SnSSe (C2/m), +2% uniaxial strain along [010] by PBE+D3(BJ) → longest distance from Se to its first shell of neighbours 2.718 Å, mean transverse strain -0.636 %
PbZn3Se2Te2 (Cm), +2.4% biaxial strain in the (010) plane by PBEsol → longest distance from Se to its first shell of neighbours 2.483 Å, strain normal to the (010) plane -1.725 %
antimonselite (Sb2Se3), +3% biaxial strain in the (100) plane by r2SCAN+D3(BJ) → longest distance from Se to its first shell of neighbours 2.834 Å, strain normal to the (100) plane -2.619 %
Zn5SSe3Te (Imm2), +0.8% biaxial strain in the (001) plane by PBE → longest distance from Se to its first shell of neighbours 2.498 Å, strain normal to the (001) plane -0.913 %